Simulation summary

gaseous OsH3, name: osmium trihydride / CCSD(T)//ωB97X-D3(BJ) (remark: not checked against measurements) / vertical ionisation energy (VIE): 8.68 eV / adiabatic IP: 8.41 eV / vertical first electron affinity: 0.95 eV
gaseous GeCl3(NEtMe), name: trichloro(ethylmethylamino)germane / PBE0-D3(BJ)//ωB97X-D3(BJ) (remark: not checked against measurements) / vertical ionisation energy (VIE): 8.82 eV / adiabatic electron affinity (EA_a): 1.40 eV / vertical detachment energy of the anion: 3.08 eV
gaseous Ta(NH2), name: amidotantalum / ωB97M-V//ωB97X-D3(BJ) (remark: not checked against measurements; not a one-electron transition, so may not be a spectrum's first strong band) / vertical ionisation energy (VIE): 7.05 eV
gaseous CFBr3, name: tribromofluoromethane / PBE0-D3(BJ)//ωB97X-D3(BJ) / vertical ionisation energy (VIE): 10.20 eV
gaseous AlCl2(NEt2), name: dichloro(diethylamido)aluminium / ωB97M-V//ωB97X-D3(BJ) / vertical ionisation energy (VIE): 8.64 eV
gaseous LaF, name: lanthanum monofluoride / ωB97M-V//ωB97X-D3(BJ) (remark: spin-contaminated; not a one-electron transition, so may not be a spectrum's first strong band) / vertical ionisation energy (VIE): 5.56 eV
gaseous MnCl(CO)5, name: pentacarbonylchloromanganese / PBE0-D3(BJ)//ωB97X-D3(BJ) (remark: not checked against measurements; the double hybrid and the other functionals disagree) / vertical ionisation energy (VIE): 8.77 eV / vertical first electron affinity: 0.61 eV
gaseous Sr(OH)2, name: dihydroxostrontium / CCSD(T)//ωB97X-D3(BJ) (remark: not checked against measurements) / vertical ionisation energy (VIE): 9.56 eV / adiabatic IP: 8.59 eV / vertical first electron affinity: 0.32 eV / adiabatic electron affinity (EA_a): 0.45 eV / vertical detachment energy of the anion: 0.54 eV
gaseous Cu(OAc), name: (acetato)copper / PBE0-D3(BJ)//ωB97X-D3(BJ) (remark: not checked against measurements; the double hybrid and the other functionals disagree) / vertical ionisation energy (VIE): 8.68 eV / adiabatic IP: 8.29 eV
gaseous WOCl4(C2H4), name: tetrachloro(ethylene)oxotungsten / PBE0-D3(BJ)//ωB97X-D3(BJ) (remark: not checked against measurements) / vertical ionisation energy (VIE): 10.39 eV / adiabatic ionization energy (rearranged cation): 9.20 eV / vertical first electron affinity: 3.20 eV / adiabatic electron affinity (EA_a): 3.45 eV / vertical detachment energy of the anion: 3.66 eV
gaseous SbH2(NCO), name: dihydrido(isocyanato)antimony / r2SCAN-D4//ωB97X-D3(BJ) (remark: not checked against measurements) / vertical ionisation energy (VIE): 9.57 eV / adiabatic IP: 9.30 eV / adiabatic electron affinity (EA_a): 0.91 eV / vertical detachment energy of the anion: 2.15 eV
gaseous GeMe(OMe)2, name: dimethoxo(methyl)germanium / ωB97M-V//ωB97X-D3(BJ) (remark: not checked against measurements) / vertical ionisation energy (VIE): 7.86 eV / adiabatic IP: 6.58 eV / vertical first electron affinity: 1.19 eV / adiabatic electron affinity (EA_a): 2.04 eV / vertical detachment energy of the anion: 2.65 eV